orthorhombic MgIn2Sn3 (space group Cmmm) by r2SCAN → real part of the dielectric function at 633 nm -33, imaginary permittivity ε″ at 633 nm 31